Computed values

Ta substituting for Ir at the Σ3 (112)[1-10] symmetric tilt grain boundary in CsCl-type IrAl, one solute atom per 0.88 nm² by PBEsol (remark: not checked against measurements) => impurity segregation energy at the most favourable site with respect to a substitutional lattice site in bulk IrAl (negative = exothermic) -1.08 eV